## vacancy-compensated Mg-doped Pca2₁ HfO2, Mg on 6.25% of cation sites and vacancies on 3.12% of O sites, (111) film at -2% biaxial strain, one quasi-random Hf30Mg2O62 cell, single domain, axis 1 the long one and 3 along the polarization as counted from fluorite
r²SCAN results
remark: not checked against measurements
elastic constant C11: 401 GPa
elastic constant C22: 410 GPa
elastic constant C33: 417 GPa
elastic constant C23: 143 GPa
elastic constant C13: 128 GPa
elastic constant C12: 163 GPa